DFT results

| crystal | method | remark | activation energy from the adsorbed reactant [eV] |
|---|---|---|---|
| loss of one H atom from adsorbed CH3C(CH2)CHC(CH3)CH2O to the Ru(10-11) surface, leaving CH3C(CH)CHC(CH3)CH2O* and H* | optB88-vdW//rev-vdW-DF2 | the same calculation in rev-vdW-DF2 missed its lab check | 0.41 |
| the reaction MoO(CH3)Cl3* → MoOCl3* + CH3* on Mo(111) | rev-vdW-DF2 | this method missed its lab check; only an estimate, as no saddle converged; a reactant or product has no intact minimum; further bonds break past the saddle | 1.01 |